Calculated properties

[r2SCAN+rVV10] AlH5C6OCl2 (No. 2): theoretical electronic band gap = 3.9 eV